DFT results

| formula | system | functional | remark | result |
|---|---|---|---|---|
| Br-adsorbed freestanding monolayer MoS$_2$ | coverage 0.72 per nm² | r2SCAN+rVV10 | - | deformation energy of the surface 0.01 eV; adsorbate-surface interaction energy E$_{int}$ at the adsorbed geometry -0.73 eV; nonlocal dispersion contribution to the adsorption energy -0.15 eV; change in zero-point vibrational energy on adsorption 0.01 eV |
| HfCp(NMe2)3 adsorbed on TiN(111), with a full layer of NH in the places of the next N | coverage 0.68 per nm², intact | r2SCAN+rVV10 | an idealized termination | deformation energy of the surface 0.04 eV; E$_{def}$(adsorbate) 0.05 eV; adsorbate-surface interaction energy E$_{int}$ at the adsorbed geometry -0.96 eV; nonlocal dispersion contribution to the adsorption energy -0.71 eV |
| CO adsorbed on bare α-quartz SiO$_2$(0001) with siloxane-bridge termination | coverage 0.70 per nm², intact | r2SCAN+rVV10 | - | deformation energy of the surface 0.00 eV; E$_{def}$(adsorbate) 0.00 eV; adsorbate-surface interaction energy E$_{int}$ at the adsorbed geometry -0.13 eV; nonlocal dispersion contribution to the adsorption energy -0.08 eV; change in zero-point vibrational energy on adsorption 0.02 eV; maximum harmonic frequency of the adsorbate 2191 cm⁻¹ |
| GaMe3 adsorbed on fluorinated monoclinic HfO2(-111), with 18.3 F per nm² | coverage 0.76 per nm², intact | r2SCAN+rVV10 | the surface is metastable, as it has a lower form | deformation energy of the surface 0.03 eV; E$_{def}$(adsorbate) 0.03 eV; adsorbate-surface interaction energy E$_{int}$ at the adsorbed geometry -0.66 eV; nonlocal dispersion contribution to the adsorption energy -0.36 eV |
| COS on the Si(100)-(2×1):H surface, one H on every dimer atom | coverage 0.85 per nm², intact | r2SCAN+rVV10 | at best metastable, as a reacted form is lower in r2SCAN+rVV10 | deformation energy of the surface 0.00 eV; E$_{def}$(adsorbate) 0.00 eV; adsorbate-surface interaction energy E$_{int}$ at the adsorbed geometry -0.19 eV; nonlocal dispersion contribution to the adsorption energy -0.14 eV; change in zero-point vibrational energy on adsorption 0.01 eV; maximum harmonic frequency of the adsorbate 2104 cm⁻¹ |
| SiHCl$_3$ on β-Si$_3$N$_4$(0001) with 6.0 F and 6.0 NH per nm² | coverage 0.67 per nm², intact | r2SCAN+rVV10 | - | deformation energy of the surface 0.01 eV; E$_{def}$(adsorbate) 0.00 eV; adsorbate-surface interaction energy E$_{int}$ at the adsorbed geometry -0.46 eV; nonlocal dispersion contribution to the adsorption energy -0.31 eV; change in zero-point vibrational energy on adsorption 0.03 eV; maximum harmonic frequency of the adsorbate 2384 cm⁻¹ |
| Cl adatom on clean Mo(110) | coverage 0.89 per nm² | r2SCAN+rVV10 | - | deformation energy of the surface 0.10 eV; adsorbate-surface interaction energy E$_{int}$ at the adsorbed geometry -4.67 eV; nonlocal dispersion contribution to the adsorption energy -0.18 eV; change in zero-point vibrational energy on adsorption 0.03 eV; maximum harmonic frequency of the adsorbate 277 cm⁻¹ |
| Hf(OMe)4 adsorbed on bare W(110) | coverage 0.88 per nm², intact | r2SCAN+rVV10 | - | deformation energy of the surface 0.55 eV; E$_{def}$(adsorbate) 3.26 eV; adsorbate-surface interaction energy E$_{int}$ at the adsorbed geometry -7.54 eV; nonlocal dispersion contribution to the adsorption energy -0.98 eV |